{"formula": "the aqueous oxidation of the Si-Si bond of Si(OH)2F-SiH3 (a cluster model of silicon) by HO2⁻", "case": "3 further explicit waters, etchant at 1 mol/L, multistep oxidation", "xc": "PBE0-D3(BJ)/SMD//B3LYP-D4", "remark": "this method missed its lab check", "Gibbs free energy of the reactant complex relative to the separated reactants at 25 °C [kJ/mol]": -28.6, "Gibbs free energy of the first transition state (Si-O bond formation) relative to the separated reactants at 25 °C [kJ/mol]": 3.7, "Gibbs free energy change for forming the intermediate adduct from the separated reactants at 25 °C [kJ/mol]": -26.0, "Gibbs free energy change from the separate reactants to transition state 2 (Si–O bond formation, Si–Si and O–O bond rupture, H transfer) at 25 °C [kJ/mol]": -0.3, "Gibbs energy ΔG of the post-reactive complex relative to the reactants at infinite separation (25 °C) [kJ/mol]": -547.4}
{"formula": "pristine AlN(10-10)", "case": "C atom (in C3H7O; bonded to H, O and 2 C) of reacted iPrOH (split into C3H7O (on Al) and H (on N)), coverage 1.08 per nm²", "xc": "HSE06 ΔSCF on r²SCAN+rVV10 geometries", "remark": "its lab check passed, but had no case like this; other products may be lower", "C 1s core-level binding energy (CLBE, from the surface's pre-adsorption vacuum level, aligned to one measured peak) [eV]": 290.91}
{"formula": "gas-phase EI fragmentation SnHI3 + e⁻ → [SnHI2]⁺ + I + 2e⁻", "xc": "B2GP-PLYP-D3(BJ)//ωB97X-D3(BJ)", "remark": "not checked against measurements", "thermochemical threshold Eth(0 K) [eV]": 10.05}
{"formula": "O3 adsorbed on α-cristobalite SiO2(101) with 2.4 OSiMe3 and 2.4 OH per nm²", "case": "coverage 0.61 per nm², reacted: CH3O3 (with CH3 from the surface, on Si), 1 O-O bond opened and 1 O-O bond formed", "xc": "HSE06-D3//r²SCAN+rVV10", "remark": "not checked against measurements; one of several forms of this termination; other products may be lower", "adsorption energy with surface reaction, referenced to the gas-phase molecule (exothermic negative) [eV]": -3.13}
{"formula": "layer of adsorbed CN on Si-terminated TiSi(210) (lattice parameters b < c < a)", "case": "0.97 nm² cell", "xc": "optB88-vdW//rev-vdW-DF2", "remark": "not checked against measurements", "adsorbate formation energy, averaged over all adsorbates at 9.2/nm², with respect to CH4(g), NH3(g) and H2(g) [eV]": 2.59}
{"formula": "NiCl adsorbed on Al/Ni-terminated NiAl(110)", "xc": "rev-vdW-DF2", "remark": "this method missed its lab check", "formation energy, ΔE_form, using solid Ni, HCl gas and H2 gas as references [eV]": -0.48}
{"formula": "the product complex of the gas-phase protolysis MoF6 + H2O2 → Mo(OOH)F5 + HF", "case": "singlet", "xc": "ωB97X-D3(BJ)", "length of the Mo–F bond that is cleaved in the reaction [angstrom]": 3.67, "bond order (Mayer) of the Mo–F bond broken on going from reactants to products": 0.02, "length of the H–O bond that is cleaved in the reaction [angstrom]": 3.08, "bond order (Mayer) of the H–O bond broken on going from reactants to products": 0.00, "distance between the Mo and O atoms that become bonded in the reaction [angstrom]": 1.91, "MBO(Mo–O) for the bond formed during the reaction": 1.49}
{"formula": "perovskite SrTiO3 with 1 Zn for Ti and 2 La for Sr in 4 formula units", "case": "lowest arrangement found, stress-free, space group P1, pseudocubic axes a ≤ b ≤ c, single domain at 0 K and fixed strain", "xc": "r²SCAN+rVV10 with PBEsol's Born charges and ε∞", "remark": "this method missed its lab check; the cell is polar, so this may be a frozen ferroelectric's response; omits the quantum motion that keeps real SrTiO3 non-polar", "differential permittivity along a averaged over fields from −1 to +1 MV/cm": 109, "ΔPa at E = 1 MV/cm (stiffer polarity) [μC cm⁻²]": 9.23, "energy-storage density W at E = 1 MV/cm (E ∥ a, stiffer sense) [J/cm³]": 3.95, "induced polarization along the a axis at 1 MV/cm for the softer field polarity [μC cm⁻²]": 9.88, "energy storage density at 1 MV/cm along the a axis, in the softer sense [J/cm³]": 4.27}